crystal & system & theory & remark & etch product desorption energy [eV] \\
\hline
α-AlF3, (11-20) surface & reaction Al(hfac)* + 2 F* → Al vacancy + AlF2(hfac)(g) at a top Al atom (originally bonded to 5 F), simulation cell with a 1.39 nm² cross-section parallel to the surface & rev-vdW-DF2//r2SCAN+rVV10 & not checked against measurements & 3.72 \\
adatom-bearing Ir(111) & reaction Ir(hfac)2* → Ir(hfac)2(g) at the added Ir atom (originally bonded to 3 Ir), simulation cell with a 1.59 nm² cross-section parallel to the surface & rev-vdW-DF2//r2SCAN+rVV10 & not checked against measurements & 3.74 \\
CuCl2(001) surface & reaction Cu(N2H4)* + 2 Cl* → Cu vacancy + CuCl2(N2H4)(g) at a top Cu atom (originally bonded to 4 Cl), simulation cell with a 1.67 nm² cross-section parallel to the surface & r2SCAN+rVV10 & not checked against measurements; a lower magnetic state may exist; a state may be metastable & 2.53 \\
bare (111) facet of bixbyite-structured In2O3 & reaction InCl3(PMe3)2* + 3 H* (on O) → In vacancy holding 3 H + InCl3(PMe3)2(g) at a top In atom (originally bonded to 5 O), simulation cell with a 1.78 nm² cross-section parallel to the surface & HSE06-D3(BJ)//r2SCAN+rVV10 & not checked against measurements; a state may be metastable & 2.85 \\
amorphous HfO2 with 6.7×10¹⁴ F atoms/cm² & reaction HfBr4* → Hf vacancy + HfBr4(g) at a top Hf atom (originally bonded to 5 F and 1 O), simulation cell with a 1.19 nm² cross-section parallel to the surface & ωB97M-V//r2SCAN+rVV10 & not checked against measurements; a state may be metastable; one patch of a glass that a learned potential made; the surface is metastable, as it has a lower form & 4.48 \\
fluorine-passivated α-Al2O3(0001) with 10.2 fluorine atoms per nm² & reaction AlI3* → Al vacancy + AlI3(g) at a top Al atom (originally bonded to 3 F and 3 O), rebuilt surface geometry, in-plane cell area 1.37 nm² & r2SCAN+rVV10 & not checked against measurements; a state may be metastable; the starting site has a lower form; the surface has many rebuilt forms, and lower ones may exist & 3.47 \\
a-AlOF & reaction Al(OCH3)2* + F* → Al vacancy + AlF(OCH3)2(g) at a top Al atom (originally bonded to 4 F and 2 O), rebuilt surface geometry, in-plane cell area 1.39 nm² & r2SCAN+rVV10 & not checked against measurements; one site of one small amorphous model & 6.34 \\
NiCl2(10-14) surface & reaction Ni(CH3)2* → Ni vacancy + Ni(CH3)2(g) at a top Ni atom (originally bonded to 5 Cl), simulation cell with a 1.44 nm² cross-section parallel to the surface & r2SCAN+rVV10 & not checked against measurements; another spin state is close in energy; includes a rearrangement of the surface & 2.52 \\
MgF2(110) surface & reaction Mg(acac)2* → Mg vacancy + Mg(acac)2(g) at a top Mg atom (originally bonded to 5 F), simulation cell with a 1.58 nm² cross-section parallel to the surface & ωB97M-V//r2SCAN+rVV10 & not checked against measurements; a state may be metastable & 4.68 \\
fluorinated β-Ga2O3(010), θ(F) = 11.6 nm⁻² & reaction Ga(acac)3* → Ga vacancy + Ga(acac)3(g) at a top Ga atom (originally bonded to 3 F and 2 O), simulation cell with a 1.37 nm² cross-section parallel to the surface & rev-vdW-DF2//r2SCAN+rVV10 & not checked against measurements; a state may be metastable; crowded by its periodic images; the surface is metastable, as it has a lower form & 3.27 \\
fivefold site of GaF3(01-12) & reaction Ga(NMe2)* + 2 F* → Ga vacancy + GaF2(NMe2)(g) at a top Ga atom (originally bonded to 5 F), simulation cell with a 2.01 nm² cross-section parallel to the surface & HSE06-D3(BJ)//r2SCAN+rVV10 & not checked against measurements; a state may be metastable; a structure isn't fully relaxed; its electronic state is in doubt & 2.89 \\
HfF4(100) with one added HfF4 unit & reaction Hf(py)2* + 4 F* → HfF4(py)2(g) (py = pyridine) at the added Hf atom (originally bonded to 6 F), 1.52 nm² cell & RPBE//r2SCAN+rVV10 & not checked against measurements & -0.28 \\
fivefold site of ScF3(100) & reaction Sc(NH3)* + 3 F* → Sc vacancy + ScF3(NH3)(g) at a top Sc atom (originally bonded to 5 F), simulation cell with a 1.62 nm² cross-section parallel to the surface & r2SCAN+rVV10 & not checked against measurements; the vacancy's form may be peculiar to r2SCAN+rVV10 & 5.72 \\
CoCl2(10-14) surface & reaction Co(NH3)2* + 2 Cl* → Co vacancy + CoCl2(NH3)2(g) at a top Co atom (originally bonded to 5 Cl), simulation cell with a 1.49 nm² cross-section parallel to the surface & rev-vdW-DF2//r2SCAN+rVV10 & not checked against measurements; another spin state is close in energy & 1.85 \\
amorphous HfF4 & reaction Hf(NMe2)* + 3 F* → Hf vacancy + HfF3(NMe2)(g) at a top Hf atom (originally bonded to 6 F), 1.39 nm² cell & RPBE//r2SCAN+rVV10 & not checked against measurements; one site of one small amorphous model & 0.69 \\
MgCl2(10-14) & reaction Mg(OiPr)2* → Mg vacancy + Mg(OiPr)2(g) at a top Mg atom (originally bonded to 5 Cl), 1.56 nm² cell & HSE06-D3(BJ)//r2SCAN+rVV10 & not checked against measurements & 4.50 \\
ZnF2(110) with a single ZnF2 unit added & reaction Zn(hfac)* + F* → ZnF(hfac)(g) at the added Zn atom (originally bonded to 5 F), simulation cell with a 1.65 nm² cross-section parallel to the surface & HSE06-D3(BJ)//r2SCAN+rVV10 & not checked against measurements & 2.46 \\
fluorinated rutile SnO2(110) (9.3 F/nm²) & reaction Sn(CH3)* + 3 F* → Sn vacancy + SnF3(CH3)(g) at a top Sn atom (originally bonded to 5 O and 1 F), simulation cell with a 1.29 nm² cross-section parallel to the surface & rev-vdW-DF2//r2SCAN+rVV10 & not checked against measurements; a state may be metastable; sensitive to the slab's thickness & 4.52 \\
fluorinated monoclinic HfO2(-111), with 18.3 F per nm² & reaction HfH2* + 2 F* → Hf vacancy + HfH2F2(g) at a top Hf atom (originally bonded to already come out onto the surface, 6.3 Å from its site, and has 6 F), in a rebuilt form of the surface, 1.31 nm² cell & rev-vdW-DF2//r2SCAN+rVV10 & not checked against measurements; the surface has many rebuilt forms, and lower ones may exist; the surface is metastable, as it has a lower form & 2.33 \\
LaF3(0001) surface & reaction La(CH3CN)* + 3 F* → La vacancy + LaF3(CH3CN)(g) at a top La atom (originally bonded to 9 F), simulation cell with a 1.33 nm² cross-section parallel to the surface & ωB97M-V//r2SCAN+rVV10 & not checked against measurements & 6.25 \\
β-ZrF4(100) & reaction Zr(NH3)* + 4 F* → Zr vacancy + ZrF4(NH3)(g) at a top Zr atom (originally bonded to 6 F), 1.54 nm² cell & r2SCAN+rVV10 & not checked against measurements & 3.99 \\